Calculated properties

According to r2SCAN meta-GGA, Cu substituting for Si at the coincidence interface of tetragonal MoSi2(110) with Si-terminated 3C-SiC(111) (one solute atom per 0.71 nm², matched at 4:9 surface cells, rotated by 0.1°, SiC strained by -2% and -2.3%) (remark: not checked against measurements; an idealized interface, with no sites tried inside the SiC) has a surface segregation energy of a substitutional solute from bulk MoSi₂ onto the MoSi₂ fracture surface (< 0 when bound) of -0.84 eV.
At the r2SCAN meta-GGA level, Al substituting for Si at the tetragonal MoSi₂(110)/Ti-terminated TiN(111) coincidence interface (Γ = 1/0.71 atoms/nm², 4:9 interface supercell, twisted by 0.1°, TiN lattice strained 0.9% and 0.6%) (remark: not checked against measurements; an idealized interface, with no sites tried inside the TiN; the conductor would break within itself first) shows a surface segregation energy of a substitutional solute from bulk MoSi₂ onto the MoSi₂ fracture surface (< 0 when bound) of -0.27 eV.